amorphous SiO2 with 4.1 OH per nm², reaction [C2H5O]* + MoOCl4 → Cl* + [C2H5O]MoOCl3 at a full inhibitor layer of ethanol (bound by EtOH + OH* → C2H5O* + H2O; 3.4 per nm²), 1.45 nm² cell by r2SCAN+rVV10 (remark: an unconfirmed saddle; one patch of a glass that a learned potential made; the slab has a lower form) -> Bader charge of the reacting Si atom at the transition state 3.27 e, Bader charge of the reacting O atom at the transition state -1.08 e, Bader charge of the reacting Mo atom at the transition state 2.51 e, Bader charge of the reacting Cl atom at the transition state -0.71 e
(0001) surface of β-Si3N4 bearing 6.0 Si-H bonds and 6.0 NH groups per square nanometer, reaction Si-H* + RuO4 → Si-(RuO4·H)*, slab cell with a surface area of 1.50 nm² by r2SCAN+rVV10 -> Bader charge of the reacting Si atom at the transition state 3.08 e, Bader charge of the reacting H atom at the transition state -0.40 e